Formula; Symmetry; System; Method; Remark; Result; lab value
tetragonal FeTbSi; P4/nmm, tetragonal; neutral iron monovacancy, at the Fe-rich extreme; r2SCAN+rVV10; -; defect formation energy 0.69 eV; -
ScInF6; R-3; -; r2SCAN meta-GGA; -; bulk modulus 13 GPa; -
monoclinic Zr3Sc2Ge4 (001) surface; P21/c, monoclinic; -; r2SCAN meta-GGA; -; surface energy 1.60 J/m²; -
ζ′-GaAg2; -; -; r2SCAN meta-GGA; -; volume 16.8 Å³ per atom; -
monoclinic K3As2Te4; P21/c, monoclinic; -; r2SCAN meta-GGA; -; energy of formation -0.68 eV per atom; -
Zn2NI; Pnma; -; r2SCAN+rVV10; -; bulk modulus 68 GPa; -
monoclinic MgPSe2S; C2/m, monoclinic; -; HSE06+D3; -; net moment 0.00 μB per atom; -
rhombohedral InCdPSe; R3m, rhombohedral; platinum incorporated on the indium sublattice; the study of a defect (r2SCAN+rVV10, against HSE06's band edges); -; defect's formation energy in mid-gap, under the growth that favours it 3.53 eV; -
tetragonal SnMgAg2S4; I-42m, tetragonal; -; r2SCAN+rVV10; -; "shear modulus 14 GPa; Young's modulus 38 GPa"; -
YBiTe3; R3m; -; HSE06+D3; -; calculated band gap 1.13 eV; -
trigonal ordered Mg0.5Cd0.5Te; P3m1, trigonal; -; r2SCAN+rVV10; -; "shear modulus 13 GPa; Young's modulus 35 GPa"; -
tetragonal Sn6Co4Nd; I-42m, tetragonal; -; r2SCAN+rVV10; 4f moments left out; "largest atomic moment 0.58 μB; magnetisation 0.11 T; size of the spin polarisation at Fermi level 15 %; lead of parallel spins over the best other order 11 meV per magnetic atom"; -
PtSe2; R-3m; -; r2SCAN+rVV10; -; bulk modulus 43 GPa; -
tetragonal Al2PdOs; P4/mmm, tetragonal; -; RPA on RPBE's orbitals, for r2SCAN's lowest face; -; surface energy by the RPA 2.29 J/m²; -
rutile SnO2; -; fluorine incorporated on the oxygen sublattice; the study of a defect (r2SCAN, against HSE06's band edges); -; defect's formation energy in mid-gap, under the growth that favours it -1.00 eV; -
low-pressure Mg3BN3; -; hydrogen interstitial; r2SCAN meta-GGA; may include the filling of a band; binding energy of one added H atom -1.11 eV; -
Ca3AlAs3; Pnma; start: r²SCAN; GW (G0W0@r2SCAN); -; calculated band gap 1.77 eV; -
tetragonal Co5Fe; P4/mmm, tetragonal; -; r2SCAN meta-GGA; -; energy of formation -0.07 eV per atom; -
monoclinic Co2Te3O8 (001) surface; C2/c, monoclinic; -; r2SCAN meta-GGA; -; surface energy 0.41 J/m²; -
orthorhombic Ga2BaB2O7; Cmcm, orthorhombic; -; HSE06 hybrid DFT; -; energy of formation -2.46 eV per atom; -
tetragonal Zr2Ba2O5; P4/mmm, tetragonal; -; r2SCAN meta-GGA; -; volume 16.3 Å³ per atom; -
tetragonal SnCdLi2Te4; I-4, tetragonal; -; r2SCAN+rVV10; -; "shear modulus 11 GPa; Young's modulus 28 GPa"; -
triclinic Ga2Sr3O6 (1-10) surface; P1, triclinic; -; r2SCAN+rVV10; -; surface energy 1.19 J/m²; -
orthorhombic Sn3InNb12 (212) surface; Pmmm, orthorhombic; -; DFT (PBEsol); -; work function 4.05 eV; -
monoclinic Pd5B (11-1) surface; P21/c, monoclinic; -; RPBE; -; work function 4.43 eV; -
orthorhombic In2CaS4; Pnma, orthorhombic; -; HSE06 hybrid DFT; -; calculated least direct gap 2.64 eV; In2CaS4 (Fd-3m): optical gap = 2.03 eV (powder, direct, hydrothermal microspheres, UV-Vis DRS Tauc plot)
O1-NiO2; P-3m1; Cu on Ni's site; r2SCAN+rVV10, against HSE06's band edges; -; "defect's donor level, below the conduction-band bottom 1.51 eV; defect's acceptor level, above the valence-band top 1.57 eV; defect's deepest level, from the nearer band edge 0.97 eV; peak of the defect's emission 1.33 eV; defect's classical barrier to capture 2.40 eV"; -
monoclinic HfTe4; P21/m, monoclinic; carriers: holes; HSE06 with spin-orbit coupling where it matters, averaged at 300 K, over all directions; -; mean hole mass in HSE06 0.15 mₑ; -
cubic ordered MgSe0.875S0.125; F-43m, cubic; -; r2SCAN meta-GGA; -; energy of formation -1.49 eV per atom; -
orthorhombic Ca23Ge4VO32; Cmmm, orthorhombic; -; HSE06 hybrid DFT; -; energy of formation -2.75 eV per atom; -
SrCu2Ga3; Cmcm; -; r2SCAN+rVV10; -; volume 17.6 Å³ per atom; -
monoclinic Ti4TbN6; C2/m, monoclinic; -; r2SCAN meta-GGA; -; energy of formation -1.75 eV per atom; -